DFT results

At the DFT (r2SCAN) level, an O atom (bonded to 2 In, 1 Ga and 1 Zn; 2.02 Å from the defect) at interstitial H (charge -1; as a hydroxyl; nearest metals Ga at 2.4 Å, Zn at 2.5 Å, Ga at 2.6 Å, Zn at 2.6 Å and Zn at 3.0 Å) in amorphous InGaZnO4 of low density (5.24 g/cm³) (remark: such values missed their lab check; a learned potential made the glass; metals trap two of the electrons, and in HSE06 such forms are almost never as stable as charge +1; includes a lasting rearrangement of the glass) shows a quadrupole coupling C_Q of ¹⁷O of -3.19 MHz and a field-gradient asymmetry η of 0.52.